First-principles data

NaGeN (P6₃mc, No. 186) was studied in r2SCAN meta-GGA, where its electron effective mass equals 0.27 electron masses.